{"formula": "β polymorph of Si3N4 with 6.0 OH and 6.0 NH per nm² on its (0001) facet", "case": "one impact of a neutral 50 eV Ar atom, incidence along the normal, b = 0.96 Å to O at height 1.2 Å above the top and b = 1.84 Å to H at height 1.1 Å above the top, aimed 0.1 Å from the highest Si atom, slab at 0 K", "xc": "r2SCAN molecular dynamics", "remark": "not checked against measurements; one trajectory, not a mean", "final kinetic energy of the scattered Ar atom [eV]": 3.64, "scattered Ar energy normalized to its incident energy [%]": 7.3, "polar emission angle of reflected argon, measured from the target normal [degrees]": 11, "angle between the incident and final velocities of the scattered Ar [degrees]": 169, "kinetic energy of the H2O ejected from the front [eV]": 1.74, "exit angle of the H2O ejected from the front (from the normal) [degrees]": 25}